TPSS gives V5Ru3 (Cmmm) (remark: doubtful: it includes the strain energy of another functional's geometry) a formation energy of -0.31 eV/atom.
r2SCAN+D3(BJ) predicts that neutral V_N (site 1 of 2) in scandium nitride (Sc5N4) (R-3m) (36-atom host supercell, N-rich regime) has an E_form of 5.07 eV.